Simulation summary

Formula & Space group & Functional & Remark & Result \\
\hline
Ag3Tl3P2 & R-3m & r2SCAN+rVV10 & with most of the surface rearranged & equilibrium crystal shape (ECS) elongation 1; flatness of the equilibrium crystal habit 1.43; area fraction of the dominant facet family in the Wulff shape 41 %; area-averaged γ of the equilibrium crystal shape (ECS) 0.53 J/m²; 5 nm particle formation energy 0.187 eV/atom; equilibrium morphology sphericity 0.92 \\
Ba$_3$NiO$_5$ & No. 140 & r2SCAN & - & equilibrium crystal shape (ECS) elongation 1.24; flatness of the equilibrium crystal habit 1; area fraction of the dominant facet family in the Wulff shape 63 %; area-averaged γ of the equilibrium crystal shape (ECS) 0.662 J/m²; 5 nm particle formation energy -2.149 eV/atom; equilibrium morphology sphericity 0.92 \\
Sc$_5$PTe$_4$ & No. 166 & r2SCAN+rVV10 & - & equilibrium crystal shape (ECS) elongation 1.03; flatness of the equilibrium crystal habit 1; area-averaged γ of the equilibrium crystal shape (ECS) 0.65 J/m²; 5 nm particle formation energy -1.260 eV/atom; equilibrium morphology sphericity 0.82 \\
chalcopyrite BeSiAs$_2$ & - & r2SCAN & - & equilibrium crystal shape (ECS) elongation 1.02; flatness of the equilibrium crystal habit 1; area fraction of the dominant facet family in the Wulff shape 46 %; area-averaged γ of the equilibrium crystal shape (ECS) 1.049 J/m²; 5 nm particle formation energy -0.136 eV/atom; equilibrium morphology sphericity 0.94 \\
Ba$_3$Bi$_2$O & No. 63 & r2SCAN+rVV10 & - & equilibrium crystal shape (ECS) elongation 1.05; flatness of the equilibrium crystal habit 1.231; area fraction of the dominant facet family in the Wulff shape 26 %; area-averaged γ of the equilibrium crystal shape (ECS) 0.55 J/m²; 5 nm particle formation energy -1.505 eV/atom; equilibrium morphology sphericity 0.95 \\
KCu$_3$Te$_2$ & No. 12 & r2SCAN+rVV10 & - & equilibrium crystal shape (ECS) elongation 1.15; flatness of the equilibrium crystal habit 1.16; area fraction of the dominant facet family in the Wulff shape 27 %; area-averaged γ of the equilibrium crystal shape (ECS) 0.44 J/m²; 5 nm particle formation energy -0.304 eV/atom; equilibrium morphology sphericity 0.93 \\
Ta$_4$Co$_4$Si$_7$ & No. 139 & r2SCAN & - & equilibrium crystal shape (ECS) elongation 1; flatness of the equilibrium crystal habit 1; area fraction of the dominant facet family in the Wulff shape 28 %; area-averaged γ of the equilibrium crystal shape (ECS) 2.38 J/m²; 5 nm particle formation energy -0.348 eV/atom; equilibrium morphology sphericity 0.97 \\
V$_2$SiC & No. 194 & r2SCAN & - & equilibrium crystal shape (ECS) elongation 1.38; flatness of the equilibrium crystal habit 1; area fraction of the dominant facet family in the Wulff shape 46 %; area-averaged γ of the equilibrium crystal shape (ECS) 2.337 J/m²; 5 nm particle formation energy -0.377 eV/atom; equilibrium morphology sphericity 0.94 \\